1. InSH (space group Pm), -2% uniaxial strain along [001]: HSE06+D3 electron effective mass 0.32 m_e
2. AlGa3O6 (space group R3), +1% biaxial strain in the (0001) plane: PBEsol hole eff. mass (directional harmonic avg.) 1.534 m_e, strain energy 2.609 meV per atom, mean in-plane stress σ∥ (positive = tensile) 4.714 GPa
3. K4CdCl6 (space group R-3c): evGW0@r²SCAN calculated direct gap Eg,dir 7.331 eV
4. K2HfClBr5 (space group I4mm): PET-MAD-S 1.6 (machine-learned potential) volume per atom 32.2 Å3/atom
5. Cu2InAlO4 (space group P2/m), at 4.5 GPa: PBEsol+D3(BJ) calculated direct gap Eg,dir 1.317 eV
6. RhNiAgIn3 (space group Amm2), +2% biaxial strain in the (001) plane, other dimensions held: r2SCAN calculated band gap 0.00 eV
7. Zn3STe2 (space group P3m1): PBEsol a 4.128 Å, length of lattice vector c 20.33 Å, crystallographic density Dx 5.353 g cm⁻³, average nearest-neighbor distance 2.474 Å
8. K2In2S3Te (space group C2): HSEsol calculated direct gap Eg,dir 2.678 eV
9. Zn2MoO5 (space group C2): HSE06 crystallographic density Dx 5.181 g cm⁻³, average nearest-neighbor distance 1.873 Å, a 10.26 Å, b 3.833 Å, length of lattice vector c 6.158 Å, β (conventional cell) 125.7 °
10. Hf2Co7 (space group C2/m): r2SCAN (remark: doubtful) a 4.656 Å, b 8.193 Å, length of lattice vector c 6.299 Å, average nearest-neighbor distance 2.448 Å
11. YAu4Hg2 (space group I4/mmm): MS2 DOS near EF (about ±0.2 eV) 0.402 states/eV per atom
12. Co3Pt (space group P-6m2): PBEsol+DMFT calculated band gap 0.00 eV